At the DFT (r2SCAN) level, the (201) face of lautite (CuAsS) shows a work function of 4.6 eV.
According to r2SCAN+rVV10, monoclinic CuZnZrTe3(20-1) (#12) has a work function of 4.6 eV.
According to DFT (r2SCAN), the (011) surface of MnP-type MoAs (Pnma) has a work function of 4.8 eV.
At the r2SCAN+rVV10 level, orthorhombic Zr3Fe4Si4(011) (#71) shows a work function of 3.9 eV.
According to DFT (r2SCAN), orthorhombic Ta2NbRh3(011) (#51) has a work function of 4.5 eV.
At the DFT (r2SCAN) level, orthorhombic Ca2AuSi3(012) (#69) shows a work function of 3.8 eV.
At the DFT (r2SCAN) level, hexagonal Lu2Ni3Si(10-12) (#194) (non-spin-polarized) shows a work function of 3.0 eV.
According to DFT (r2SCAN), the (02-21) surface of beta-YAl3 (R-3m) has a work function of 3.9 eV.
According to DFT (r2SCAN), tetragonal Fe2Pt3Al(101) (#123) has a work function of 4.7 eV.
At the DFT (r2SCAN) level, the (001) surface of FeB-type YCu (Pnma) shows a work function of 3.1 eV.
According to DFT (r2SCAN), orthorhombic MnFeB(103) (#69) has a work function of 4.4 eV.
According to DFT (r2SCAN), tetragonal SmMn2Si2(001) (#139) has a work function of 2.6 eV.
According to DFT (r2SCAN), cubic Sc3SeS3(100) (#214) has a work function of 3.6 eV.
According to DFT (r2SCAN), the (11-21) surface of HfBe5 (P6/mmm) has a work function of 4.7 eV.
At the DFT (r2SCAN) level, tetragonal FeRh2Cd(001) (#123) shows a work function of 4.0 eV.
At the DFT (r2SCAN) level, hexagonal Zr3Nb2Ge3(0001) (#193) shows a work function of 3.5 eV.
According to DFT (r2SCAN), tetragonal NaLa2Rh3PdGe3(112) (#115) has a work function of 3.4 eV.
According to DFT (r2SCAN), the (101) surface of AgRuTe4 (P2/m) has a work function of 4.8 eV.
According to r2SCAN+rVV10, antiperovskite Ba3SnO(110) (#221) has a work function of 1.7 eV.
At the r2SCAN+rVV10 level, monoclinic Th3OsTe2(131) (#12) shows a work function of 3.4 eV.
At the DFT (r2SCAN) level, tetragonal Y3Si2(310) (#127) shows a work function of 3.4 eV.
According to r2SCAN+rVV10, trigonal In2Te(01-11) (#164) has a work function of 3.8 eV.
At the DFT (r2SCAN) level, the (041) surface of TmAuAl2 (Cmcm) shows a work function of 3.9 eV.
At the DFT (r2SCAN) level, the (021) surface of La2Zn3Ga5 (Ibam) shows a work function of 4.0 eV.